* Mn2PbMgTe4 (R3m): HSE06 (remark: not the ground state) volumetric mass density 4.870 g cm⁻³, avg. NN distance r_NN 2.827 Å, unit-cell parameter a 4.591 Å, c-axis lattice parameter 47.72 Å, mean distance d_avg of the 4 nearest atoms from the Pb site 3.140 Å
* CoRh3Bi4P4 (P1): MACE-MPA-0 (machine-learned potential) formation energy per atom -0.35 eV per atom
* Tl3Cs2I2Br3 (C2/m): r2SCAN calculated band gap 2.96 eV
* Pd4ZrHf3Ge4 (Cm), uniaxially strained by +0.5% along [100]: r2SCAN calculated band gap 0.00 eV
* La2Cu2Cd (Immm): SCAN+rVV10 electronic density of states near the Fermi level (within about 0.2 eV) 0.649 states/eV per atom
* UNi2Si2 (P4/nmm): AM05 (remark: not the ground state; doubtful: it includes the strain energy of another functional's geometry) formation energy per atom -0.62 eV per atom
* C6H4Br2O2Se (Pc), external pressure of 0.5 GPa: r2SCAN+D3(BJ) distance from oxygen to the furthest atom in its first coordination sphere 1.446 Å, ΔV/V_0 -3.887 %
* LaSiO (R-3m): vdW-DF2 cell volume per atom 21.8 Å^3/atom
* SiGeS4 (P-3m1): rVV10 unit-cell parameter a 3.403 Å, c-axis lattice parameter 23.37 Å, volumetric mass density 3.243 g cm⁻³, avg. NN distance r_NN 2.397 Å
* Sn4InCu2Au (P-3m1): r2SCAN formation energy per atom 0.00 eV per atom
* ScVTa2O8 (P2), +3% biaxial strain in the (001) plane: LDA electronic density of states near the Fermi level (within about 0.4 eV) 0.318 states/eV per atom, spin polarisation in the vicinity of the Fermi level 99.97 %, maximum atom-resolved spin moment 1.723 μB
* rhombohedral graphite (carbon) (R-3m), uniaxially strained by -1.5% along [11-20]: r2SCAN+rVV10 calculated band gap 0.00 eV; vs experimental value: unstrained C (diamond, Fd-3m): band gap 5.4 eV (300 K)
* Co4TiGe3 (I4/mmm), +2.4% (001) biaxial strain: AM05 electronic density of states near the Fermi level (within about 0.2 eV) 0.899 states/eV per atom, spin polarisation in the vicinity of the Fermi level -39.66 %, maximum atom-resolved spin moment 0.562 μB
* InHgSb (C2/m): HSE06 (remark: doubtful: it includes the strain energy of another functional's geometry) formation energy per atom 0.01 eV per atom
* In2Cu2Rh4BC (I4/mmm): HSE12 calculated band gap 0.00 eV
* CoSr2Ge (R3m), at the lattice parameters of Sr2IrGe: r2SCAN (remark: doubtful) mean magnitude of the group velocity on the Fermi surface 2.875 10⁵ m/s
* Ni2Sc (Fd-3m), uniaxially strained by -1% along [001]: PBEsol+DMFT maximum long-time d-shell magnetic moment in the paramagnetic phase 0.055 μB, maximum equal-time d-shell moment 1.017 μB, effective mass enhancement 1.240
* NaLuSe2 (R-3m): PBEsol B_0 43 GPa
* Al2In3BP6 (P3m1): MACE-MPA-0 (machine-learned potential) formation energy per atom -0.17 eV per atom
* InScCu2O4 (R-3m): PBEsol cell volume per atom 13.1 Å^3/atom
* PdFe3Mn (I4mm): vdW-DF-C09 magnetic moment 2.15 μ_B/atom
* NbMoSn2S8 (C2/m): r2SCAN mean distance d_avg of the 6 nearest atoms from the Nb site 2.479 Å
* MgTe (F-43m), -0.5% biaxial strain in the (110) plane: PET-MAD-S 1.6 (machine-learned potential) E(ε) − E(0) 0.270 meV atom⁻¹, mean in-plane stress (negative in compression) -0.274 GPa
* Mn2NiGe (P4/mmm): BEEF-vdW orbital contribution to the magnetic moment of the most magnetic element 0.015 μB